Calculated properties

1. Ge$_5$Sb$_3$ in Pm$\bar{3}$m, No. 221: MACE-MPA-0 (machine-learned potential) cell volume per atom 23.5 Å³ per atom